Simulation summary

PET-OMat-S (machine-learned potential) gives NiY [Pm-3m, #221] a formation enthalpy of -0.38 eV per atom.
PBE+D3(BJ) predicts that AuHO [Aem2, #39] (-0.8% biaxial strain in the (100) plane) (remark: doubtful: the gap is so narrow that the bands may be inverted) has a conduction-band effective mass of 0.69 m_e.